{"formula": "GeSiO4", "sg": "C222_1, orthorhombic", "case": "nitrogen-on-oxygen substitution (site 1 of 2), 1/16 substitution", "xc": "r2SCAN", "lattice parameter along the a axis [Å]": 7.056, "b-axis length [Å]": 7.098, "length of lattice vector c [Å]": 6.920, "mean distance between the dopant and its 2 nearest neighbours [Å]": 1.770, "lattice volume change on a per-atom basis [%]": 0.809}
{"formula": "SnGeO4", "sg": "Cmmm, orthorhombic", "case": "aluminum-on-germanium substitution, 1/4 substitution", "xc": "PBEsol", "lattice parameter along the a axis [Å]": 6.471, "b-axis length [Å]": 6.551, "length of lattice vector c [Å]": 3.053, "mean distance between the dopant and its 6 nearest neighbours [Å]": 1.938, "lattice volume change on a per-atom basis [%]": 0.069}
{"formula": "WMoN2", "sg": "P3m1", "case": "Ti substituting for W (site 2 of 2), 1 in 8", "xc": "PBEsol", "lattice parameter along the a axis [Å]": 5.670, "length of lattice vector c [Å]": 5.662, "mean distance between the dopant and its 6 nearest neighbours [Å]": 2.145, "lattice volume change on a per-atom basis [%]": -0.487}
{"formula": "Ta5Ge3", "sg": "Fmmm, orthorhombic", "case": "indium-on-germanium substitution (9-fold site), 1/12 substitution", "xc": "PBE", "lattice parameter along the a axis [Å]": 9.480, "b-axis length [Å]": 9.473, "length of lattice vector c [Å]": 12.15, "mean distance between the dopant and its 9 nearest neighbours [Å]": 2.757, "lattice volume change on a per-atom basis [%]": 1.451}
{"formula": "NaGe2N3", "sg": "Cmc2_1, orthorhombic", "case": "silicon-on-nitrogen substitution (4-fold site), 1/18 substitution", "xc": "PBE", "lattice parameter along the a axis [Å]": 10.19, "b-axis length [Å]": 5.895, "length of lattice vector c [Å]": 5.239, "mean distance between the dopant and its 2 nearest neighbours [Å]": 2.291, "lattice volume change on a per-atom basis [%]": 4.097}
{"formula": "TaNbSe2Te2", "sg": "P-6m2, hexagonal", "case": "arsenic-on-selenium substitution, 1/8 substitution", "xc": "PBE+D3(BJ)", "lattice parameter along the a axis [Å]": 3.541, "length of lattice vector c [Å]": 13.04, "mean distance between the dopant and its 3 nearest neighbours [Å]": 2.577, "lattice volume change on a per-atom basis [%]": 1.384}
{"formula": "Hf3Ge2", "sg": "P4/mbm, tetragonal", "xc": "PBE", "lattice parameter along the a axis [Å]": 7.157, "length of lattice vector c [Å]": 3.701, "experiment": "a = 7.06, c = 3.72 Å (U3Si2 type)"}
{"formula": "Nb2AsP", "sg": "Pc, monoclinic", "xc": "PBE", "lattice parameter along the a axis [Å]": 4.821, "b-axis length [Å]": 4.821, "length of lattice vector c [Å]": 6.270, "density [g/cm^3]": 7.199, "nearest-neighbor distance averaged over all atoms [Å]": 2.567, "cell angle beta (conventional cell) [°]": 112.6}
{"formula": "L12 HfIr3", "case": "titanium-on-hafnium substitution, 1/8 substitution", "xc": "r2SCAN", "lattice parameter along the a axis [Å]": 3.933, "mean distance between the dopant and its 12 nearest neighbours [Å]": 2.746, "lattice volume change on a per-atom basis [%]": -0.761}
{"formula": "TiSi", "case": "slab cut parallel to the (001) plane, ≈10-Å-thick layer", "xc": "PBEsol", "lattice parameter along the a axis [Å]": 3.625, "b-axis length [Å]": 6.461, "nearest-neighbor distance averaged over all atoms [Å]": 2.450, "distance between the outermost atomic planes [Å]": 9.107}
{"formula": "La5YO9", "sg": "P3m1, trigonal", "case": "zirconium-on-lanthanum substitution (site 1 of 5), doped with 6.67% zirconium", "xc": "PBE", "lattice parameter along the a axis [Å]": 3.873, "length of lattice vector c [Å]": 18.31, "mean distance between the dopant and its 7 nearest neighbours [Å]": 2.257, "lattice volume change on a per-atom basis [%]": -1.744}
{"formula": "Ba2ZrSnO6", "sg": "P4/mmm, tetragonal", "case": "indium-on-barium substitution, doped with 12.5% indium", "xc": "LDA", "lattice parameter along the a axis [Å]": 5.823, "length of lattice vector c [Å]": 4.144, "mean distance between the dopant and its 12 nearest neighbours [Å]": 2.897, "lattice volume change on a per-atom basis [%]": -0.185}
{"formula": "MgZnSiO4", "sg": "Imma, orthorhombic", "xc": "PBEsol", "lattice parameter along the a axis [Å]": 5.704, "b-axis length [Å]": 5.785, "length of lattice vector c [Å]": 8.111}
{"formula": "WSSe", "sg": "P-3m1", "xc": "PBE+D3(BJ)", "lattice parameter along the a axis [Å]": 3.214, "length of lattice vector c [Å]": 12.46}
{"formula": "Cu2Sb-type MnAlGe", "sg": "P4/nmm", "xc": "PBEsol", "lattice parameter along the a axis [Å]": 3.860, "length of lattice vector c [Å]": 5.826, "density [g/cm^3]": 5.913, "nearest-neighbor distance averaged over all atoms [Å]": 2.511, "separation of the closest pair of atoms [Å]": 2.504, "experiment": "a = 3.91, c = 5.943 Å (tetragonal, X-ray diffraction), density 5.65 g/cm³ (tetragonal)"}
{"formula": "NbWCN", "sg": "Pmm2, orthorhombic", "case": "bismuth-on-tungsten substitution, doped with 12.5% bismuth", "xc": "PBE", "lattice parameter along the a axis [Å]": 2.906, "b-axis length [Å]": 2.986, "length of lattice vector c [Å]": 5.133, "mean distance between the dopant and its 6 nearest neighbours [Å]": 2.428, "lattice volume change on a per-atom basis [%]": 3.087}